Calculations on CoNi2RhAl4 (Fmm2) with GGA-PBEsol yield a ρ_calc of 6.674 g/cm³, a ⟨dNN⟩ of 2.473 angstrom, a cell parameter a of 5.715 angstrom, a b lattice parameter of 11.67 angstrom and a length of lattice vector c of 11.55 angstrom.
Calculations on HfTa3 (P-6m2) with r²SCAN yield an electronic DOS in a window of about ±0.2 eV centered on the Fermi energy of 1.312 states/eV per atom and an average band velocity magnitude at EF of 3.564 10⁵ m/s.
When BaSe (Fm-3m) is measured, the band gap is 3.42 eV (NaCl type, single crystal, 2 K, indirect, X conduction band to Gamma valence band). With PW91, we obtain for rock salt BaSe (Fm-3m, cubic) a theoretical Eg of 2.37 eV.
When AgBr (Fm-3m) is measured, the density is 6.49 g/cm³. With GGA-PBEsol, we obtain for wurtzite AgBr (P6_3mc, hexagonal) a ρ_calc of 5.394 g/cm³, a ⟨dNN⟩ of 2.655 angstrom, a cell parameter a of 4.357 angstrom, a length of lattice vector c of 7.031 angstrom and a ⟨dNN⟩ (Br site, 4-fold coordination) of 2.658 angstrom.
With SevenNet-0 (machine-learned potential), we obtain for PbSi5C3Ge3 (P3m1, trigonal) (remark: doubtful: it relaxed to a cell whose proportions differ from the given one's by over 8%) a bulk modulus B of 79 GPa.
Calculations on TiZrN2 (P4/mmm, tetragonal) (under an applied pressure of 6 GPa) with PET-OMAD-S (machine-learned potential) (remark: without LO-TO splitting) yield a highest phonon wavenumber at q = 0 (without LO–TO splitting) of 600 cm^-1.
With PET-OMat-S (machine-learned potential), we obtain for Co3Ni3Cd2N2 (P4mm) a bulk modulus B of 183 GPa.
Calculations on Co2MoTiSi2 (P2_1/m, monoclinic) with GGA-PBEsol yield an electronic DOS in a window of about ±0.4 eV centered on the Fermi energy of 0.705 states/eV per atom.
With GGA-PBEsol, we obtain for PbTaGe2 (Pmm2) a wavenumber of the lowest-lying optical phonon at the Brillouin zone centre (negative if imaginary) of -78.49 cm^-1.
With GGA-PBE, we obtain for a 2D sheet of SnCl2 an ionization potential (IP) of 6.76 eV.
Calculations on Zn2Mg5O7 (C2/m, monoclinic) with GGA-PBE yield a theoretical Eg of 2.79 eV.
Calculations on V2BiYO8 (I-4m2, tetragonal) with GGA-PBEsol yield a cell parameter a of 7.209 angstrom, a length of lattice vector c of 6.328 angstrom, a ρ_calc of 5.329 g/cm³, a ⟨dNN⟩ of 1.818 angstrom, a smallest first-neighbour distance of vanadium of 1.711 angstrom and a longest V–neighbour distance in the first coordination sphere of 1.717 angstrom.
Calculations on TiHfSnSrO6 (F-43m, cubic) with HSE yield a theoretical Eg of 3.51 eV.
With GGA-PBEsol, we obtain for Bi2Fe2Sr (I4/mmm, tetragonal) a ρ_calc of 8.814 g/cm³, a ⟨dNN⟩ of 2.826 angstrom, a cell parameter a of 3.733 angstrom, a length of lattice vector c of 16.69 angstrom and a ⟨dNN⟩ (Bi site, 4-fold coordination) of 2.701 angstrom.
Calculations on HfZn4SiO8 (I-4, tetragonal) with GGA-PBEsol yield a formation energy of -2.10 eV/atom.
Calculations on Sn2Ni3Ag2 (Cm, monoclinic) (biaxially strained by -3% in the (010) plane) with GGA-PBEsol yield an electronic DOS in a window of about ±0.2 eV centered on the Fermi energy of 0.584 states/eV per atom, a strain energy Es of 15.02 meV/atom and a mean in-plane stress σ∥ (positive = tensile) of -5.359 GPa.
With PW91, we obtain for TaLaBa2O6 (R-3, rhombohedral) (ε_biax = +4.5% in the (0001) plane, all other strains zero) a theoretical lowest direct bandgap of 3.308 eV.
With vdW-DF-cx, we obtain for NiPtFe6 (P4/mmm, tetragonal) a net magnetic moment μ of 2.16 μB/atom.
With GGA-PBE, we obtain for a 2D sheet of ZrHfSiGeTe8 (uniaxially strained by +2% along a shortest lattice vector) a conduction band minimum below the vacuum level of 4.02 eV.
With Stillinger-Weber (force field), we obtain for HgZnSSe (R3m) (+3% biaxial strain in the (0001) plane, other dimensions held) (remark: without LO-TO splitting) a highest phonon wavenumber at q = 0 (without LO–TO splitting) of 398 cm^-1.
With GGA-PBE, we obtain for Ni5Pd2IrSi8 (Pm, monoclinic) (uniaxial [100] strain of -0.75%) an average volume per atom of 13.2 Å3/atom.
With HSE06@PBE, we obtain for Al3Ga5N8 (Cm, monoclinic) (ordering with Cm symmetry, 58% of pairs unlike) a theoretical lowest direct bandgap of 3.824 eV.
Calculations on GeSiO4 (Cm, monoclinic) with GGA-PBE yield a me* of 0.65 m_0.
With r2SCAN+rVV10, we obtain for 2H-PbI2 (P-3m1, trigonal) (biaxially strained by +3% in the (0001) plane) a wavenumber of the lowest-lying optical phonon at the Brillouin zone centre (negative if imaginary) of 53.30 cm^-1.